First-principles data

crystal; method; remark; separated-electrode WF [eV]; unrelaxed interfacial separation energy per unit area [J m⁻²]
crystalline Ru3Zr/a-ZrO2, interfacial oxygen 7 nm⁻²; DFT-r2SCAN; a learned potential made the glass; 4.386; 3.243